DFT results

Tricarbonyl(trimethylenemethane)ruthenium adsorbed on a full inhibitor layer of bis(dimethylamino)dimethylsilane (bound by SiMe2(NMe2)2 + H* → SiC4H12N* + C2H7N; 1.4 per nm²) on Cu2O(100) slab with 5.6 bridge-bonded OH per nm² (native Cu oxide model) (simulation cell cross-section 1.43 nm²) was studied in HSE06-D3(BJ)//r2SCAN+rVV10 (remark: not checked against measurements), where its energy of molecular adsorption, with negative values meaning bound equals -0.71 eV.